Compound; Space group; Theory; Remark; Result
Sr₃La₄O₉; R3; r2SCAN meta-GGA; without LO-TO splitting; maximum zone-center phonon frequency (no LO-TO splitting) 598 cm^-1
Zn₂Ge₃O₈; P4₃32; r2SCAN meta-GGA; -; specific heat capacity at 300 K 0.492 kJ/(kg K)